DFT results

PBEsol predicts that O diffusion along the Σ13 (431)[-111] symmetric tilt grain boundary in bcc Mo (remark: the same calculation in r2SCAN missed its lab check) has a [-111] diffusion activation energy, migration plus any defect formation of 0.81 eV and a [2-57] diffusion activation energy, migration plus any defect formation of 1.47 eV. ωB97M-V//ωB97X-D3(BJ) predicts that the gas-phase dissociative ionization e⁻ + WO2(NEtMe)2 → WO(NEtMe)2⁺ + O + 2 e⁻ (remark: not checked against measurements) has a 0 K thermochemical threshold energy of 13.37 eV. HSE06 predicts that hydrogen interstitial (H_i) in amorphous InGaZnO4 (4-site average, 2 In around the site) (remark: a learned potential made the glass; not checked against measurements; in r2SCAN it would probably ionise first at some sites; a larger cell would probably lower r2SCAN's barrier at most sites) has a ΔE‡ of the lowest-barrier hop from H on metal to hydroxyl, defect charge -1 of 1.08 eV. rev-vdW-DF2 gives AlH(acac) adsorbed on the Ru(0001) surface (acac: acetylacetonate) an intra-adsorbate Al–H bond length of 1.89 Å. a collision-limit estimate on PBE0-D3(BJ) predicts that the gas-phase reaction Fe(CO)4(PF3) → Fe(CO)4 + PF3 (remark: not checked against measurements; a ground state's spin is unsure) has a common logarithm of an upper bound on the high-pressure-limit rate constant in s⁻¹ at 200 °C of 3.0, a common logarithm of an upper bound on the high-pressure-limit rate constant in s⁻¹ at 300 °C of 5.9 and a common logarithm of an upper bound on the high-pressure-limit rate constant in s⁻¹ at 400 °C of 8.0. HSE06 on r²SCAN+rVV10 geometries predicts that an unsupported 3-cation-layer (001) slab cleaved from ferroelectric o-Hf0.5Zr0.5O2 (Pca21) (c-axis polarization, alternating hafnium and zirconium planes, uptake of 2 H2O per face, negative face gaining 1 H⁺ from the positive face, both per 26 Å² cell) (remark: not checked against measurements; sensitive to the arrangement of H; the k-mesh can miss a band edge) has an ionisation energy of the positively polarised face of 6.83 eV, an ionization energy of the negative polar surface of 6.32 eV, an electron affinity (positive polarization face) of 1.18 eV, a χ (P⁻ surface) of 0.67 eV and a calculated E_g (counting any surface states) of 5.65 eV. r²SCAN-D4/SMD//B3LYP-D4 with no outer waters gives the reaction of [MoO3(OH)]⁻ with C2H5NO2 in water to give [MoO3(C2H4NO2)]⁻ and H2O (ligand, in any protonation state: acetohydroxamate) (remark: not checked against measurements, and ωB97M-V/SMD's mean absolute error on binding constants is 8.1 log units) a log10 equilibrium constant (25 °C) of 3.1. HSE06 predicts that substitutional Se complexed with a H interstitial (Se_Si–H_i) in diamond cubic Si (spin magnetic moments of 0 and 1 μB in charge states +1 and 0, respectively) (remark: depends on the cell's size) has a ΔQ (+1/0) of 0.63 amu^½ Å and a ΔR_max between charge states +1 and 0 of 0.04 Å. B3LYP-D4/C-PCM gives the first transition state in the aqueous oxidation of the Si-H bond of Si(GeH3)F2-H (a cluster model of SiGe) by peracetic acid (3 further explicit waters, etchant at 1 mol/L, multistep oxidation; at this point: Si-O forms and H transfer) a Si–H(leaving group) distance of 1.472 Å, an absolute value of the imaginary frequency of 395 cm⁻¹, a r(Si–O, forming) of 2.075 Å and an attack angle relative to the bond to the leaving group of 82 degrees. scalar-relativistic PBE0 predicts that an isolated pair of neutral Y and Pb atoms (lowest electronic state found, head-on collision, by centre-of-mass energy) (remark: not checked against measurements) has a closest-approach distance at 300 eV of 0.990 Å, a closest-approach distance at 1000 eV of 0.737 Å and a closest-approach distance at 3000 eV of 0.535 Å. r²SCAN + T-matrix and Boltzmann transport gives Zr at the Si position (ZrSi) in β-SiC (neutral defects, 1 × 10²⁰ cm⁻³, 300 K, RTA) (remark: this method missed its lab check; may not be converged in the phonon mesh) a 50% accumulation frequency of the lattice thermal conductivity of 2.1 THz and a MFP below which phonons contribute 50% of the lattice thermal conductivity of 1900 nm. transition-state theory on ωB97M-V//r²SCAN+rVV10 gives the reaction O-[C6H15Si]* + Ru(EtCp)2 → O-Ru(EtCp)* + [C6H15Si]EtCp (Ru(EtCp)2 = bis(ethylcyclopentadienyl)ruthenium) at a full inhibitor layer of butyl(dimethylamino)dimethylsilane (bound by SiMe2(nBu)(NMe2) + H* → SiC6H15* + C2H7N; 2.1 per nm²), less one molecule per cell, on amorphous SiO2 with 4.1 OH per nm² (1.45 nm² cell, gas at 10 Pa) (remark: not checked against measurements; a higher saddle may lie on the way; from a constrained structure, not a true saddle; one patch of a glass that a learned potential made; the slab has a lower form; with estimated vibrations) a log k (base 10, k in s⁻¹) for the surface reaction from the adsorbed state at 250 °C of -30.2. optB88-vdW//r²SCAN+rVV10 predicts that MoO2Cl2 adsorbed on a full inhibitor layer of (dimethylamino)trimethylsilane (bound by SiMe3(NMe2) + H* → SiC3H9* + C2H7N; 2.5 per nm²) on NH2/OH/NH-terminated amorphous Si2N2O (1.7, 3.4 and 3.4 groups/nm², respectively) (1.18 nm² surface unit cell) (remark: not checked against measurements; one patch of a glass that a learned potential made; the slab has a lower form) has a molecular ΔE_ads (negative for binding) of -0.55 eV. HSE06 gives O-vacancy defect in a sandwich of Ru(0001), amorphous HfO2 and Ru(0001) (amorphous HfO2 region, 3.3 Å away from the last atomic plane of the electrode at interface 2, bonded to 3×Hf, 10.5×10¹³ cm⁻²) (remark: one site in one model; run without spin; not checked against measurements) a defect formation energy for electrons exchanged with the electrode Fermi level, with respect to O2 molecules of 4.17 eV, an energy change on transferring O from this site to an interstitial site within the gate metal (negative if favorable) of 5.25 eV and an energy change on moving this site's O atom to the closer interface (negative if energetically favorable) of 1.13 eV. ωB97M-V//ωB97X-D3(BJ) gives the reaction Fe(CO)3(PH3)(g) + e⁻ → Fe(CO)2(PH3)⁻(g) + CO⁺(g) + e⁻ (remark: not checked against measurements; the double hybrid and the other functionals disagree; a ground state's spin is unsure) a 0 K thermochemical threshold energy of 14.85 eV. PW6B95-D3(BJ)//ωB97X-D3(BJ) predicts that the reactant complex of the gas-phase reaction Si(CH3)3(OCH3) + Si(OH)(NH2)3 → Si(CH3)3(OSi(NH2)3) + CH3OH (singlet; second reactant: a molecular model of a silanol on nitride; surface modeled: silicon nitride) (remark: not checked against measurements) has a ΔH_298 with respect to the isolated reactants of -28.1 kJ/mol.